Compound & Space group & Case & measured & Method & Remark & Result \\
\hline
Tc4ZrSc & F-43m & - & - & r2SCAN & - & ΔE_f -0.32 eV atom⁻¹ \\
AuZnCuSiTe4 & I-4 & - & - & r2SCAN & - & mean atomic volume 27.8 A^3/atom \\
ZrTi & Pmma & - & - & PBEsol & - & ρ 5.90 g/cm^3; energy relative to competing phases 41 meV/atom; density of states at the Fermi energy 1.04 per eV per atom \\
Sr4Sb2Se & Pbam & - & - & HSE06 & - & n-type Fermi surface complexity factor N_v*K* from HSE06 1; m_e* (HSE06, lightest direction) 0.14 m_e; m_e* (HSE06, heaviest direction) 0.58 m_e; smallest HSE06 direct gap between the first and second conduction bands near the band edge 0.60 eV; assured electron complexity factor (HSE06) 1; assured HSE06 electron DOS effective mass 0.25 m_e \\
BiGaO3 & Pc & - & - & r2SCAN & - & piezoelectric d coefficient for hydrostatic loading 24.9 pC/N; max. piezoelectric shear coefficient d_shear 106.0 pC/N; max. thickness-shear k² 33.4 % \\
NbPo3 & Cmcm & - & - & r²SCAN+rVV10 & - & theoretical band gap E_g 0.00 eV \\
FeNaS2 & I-42d & - & - & r2SCAN & - & ΔE_f -0.91 eV atom⁻¹ \\
WMoO6 & R3 & (10-11) surface & - & r2SCAN & - & specific surface energy 0.53 J/m^2 \\
ScAgBa2O4(102) surface & P4/mmm & - & - & r2SCAN & - & specific surface energy 0.93 J/m^2 \\
ZnSi2Te & I-42d & - & - & HSE06+D3 & - & magnetic moment 0.00 μB/atom \\
AgAsO3 & R-3 & wavelength: 355, thickness: 2000, diameter: 80, bias: 5, gap: HSE06, bands: semilocal & - & AMSET (on r²SCAN's bands) & - & electron mobility (μ_e) in the PD 83.3 cm² V⁻¹ s⁻¹; hole mobility in the photodiode 3.4 cm² V⁻¹ s⁻¹ \\
ZnIn2Ga2As4Te & P1 & start: r²SCAN, carriers: electrons & - & G₀W₀@r²SCAN, with spin-orbit coupling where it matters, averaged at 300 K, over all directions & - & average electron effective mass m_e* from G0W0 0.06 m_e \\
Al2ScC2 & P-3m1 & - & - & PBEsol & - & mean atomic volume 11.5 A^3/atom \\
Ti2Cu2Gd2Ba2O11 & Pmc2_1 & - & - & r²SCAN+U & the magnetic order is undecided & maximum local magnetic moment 6.89 μ_B; spontaneous magnetization 0.00 T; energy of the lowest non-ferromagnetic order relative to the ferromagnetic state -88 meV per magnetic atom \\
Nb4TiO5 & P4/mmm & spin-orbit: if heavy & - & anisotropic Eliashberg theory in r²SCAN & - & superconducting transition temperature from anisotropic Eliashberg theory in r2SCAN, including any correction for spin-orbit coupling 3.3 K \\
CdTeO3 & Pnma & temperature: 300 & - & Boltzmann equation in PET-MAD, on a structure that the potential relaxed and DFT didn't & - & average phonon thermal conductivity at 300 K from Boltzmann transport with an ML potential 0.83 W/(m·K); largest eigenvalue of the κ_l tensor at 300 K (MLIP + BTE) 1.01 W/(m·K); lowest directional lattice thermal conductivity at 300 K from the Boltzmann transport equation with a machine-learning interatomic potential 0.70 W/(m·K); ratio of maximum to minimum directional lattice thermal conductivity at 300 K from the Boltzmann transport equation with a machine learning interatomic potential 1.43; Tr(κ_L)/3 of the isotope-pure crystal at 300 K from the phonon Boltzmann equation with an ML interatomic potential 0.83 W/(m·K); phonon ⟨Γ/ω⟩ at 300 K (MLIP, BTE) 6.84 % \\
rutile SnO2 & - & temperature: 300, grain: 20 & thermal conductivity 55 W/(m K) (rutile, in the basal plane) & PBEsol & - & κ_L in the highest-conductivity direction (BTE, PBEsol, 300 K) 49.80 W/(m·K); PBEsol-BTE mean phonon thermal conductivity at 300 K neglecting phonon-isotope scattering 40.24 W/(m·K); proportion of heat-carrying phonon scattering caused by 4-phonon interactions at 300 K (Peierls-Boltzmann equation, DFT-PBEsol) 5.8 %; Λ_50 (PBEsol phonon BTE, 300 K) 70.4 nm; lattice thermal conductivity along the a axis at 300 K from the Boltzmann transport equation with the PBEsol functional 32.47 W/(m·K); κ_L along b at 300 K (BTE, PBEsol) 32.47 W/(m·K) \\
Mg5Ca3LiP5S & P3m1 & - & - & HSEsol & - & ΔE_f -1.20 eV atom⁻¹ \\
BaSe2 & C2/c & temperature: 600, bands: hse06, carriers: electrons, doping: 19 & - & r²SCAN's bands fitted to HSE06's (with spin-orbit coupling) & - & energy gap E_g of the band structure used, at the HSE06+SOC level 1.58 eV \\
TiHfZn2N4 & Pc & - & - & r2SCAN & - & modulus of elasticity in shear 55 GPa; modulus of elasticity 149 GPa \\
MgAu2HfS4 & C2/c & - & - & HSEsol & without LO-TO splitting & maximum zone-center phonon frequency (no LO-TO splitting) 441 cm⁻¹ \\
TeSeO4 & Pmc21 & - & - & HSE06, on the structure from r²SCAN+rVV10 & - & ε_∞ (HSE06) 4.25 \\
anatase TiO2 & I41/amd & - & band gap 3.2 eV (anatase) & HSE06+D3 & - & theoretical band gap E_g 3.70 eV \\
4H-Si & - & - & Si (Fd-3m): band gap 1.1 eV (bulk) & HSE06 & - & theoretical band gap E_g 1.12 eV \\